Simulation summary

- Ta2Nb3C5 (R-3m), +1% biaxial strain in the (0001) plane: rev-vdW-DF2 density of states within about 0.2 eV of the Fermi level 0.383 states/eV per atom
- WMoS2Se2 (P-6m2), +3% biaxial strain in the (0001) plane: GFN1-xTB (tight binding) (remark: doubtful: it relaxed to a cell whose proportions differ from the given one's by over 8%) volume 19.1 Å³/atom